Q: What does transition-state theory with Eckart tunneling on r²SCAN-D4//ωB97X-D3(BJ) give for the protolytic cleavage of a ligand from TiI4 by (CH3)3CNH2 yielding Ti((CH3)3CNH)I3 and HI in the gas phase (remark: the same calculation in ωB97M-V missed its lab check on rates)?
A: The log₁₀ of the second-order rate constant (cm³ molecule⁻¹ s⁻¹) in the infinite-pressure limit at 100 °C is -19.9, the log₁₀ of the second-order rate constant (cm³ molecule⁻¹ s⁻¹) in the infinite-pressure limit at 200 °C is -18.8, the log₁₀ of the second-order rate constant (cm³ molecule⁻¹ s⁻¹) in the infinite-pressure limit at 300 °C is -18.1 and the log₁₀ of the second-order rate constant (cm³ molecule⁻¹ s⁻¹) in the infinite-pressure limit at 400 °C is -17.6.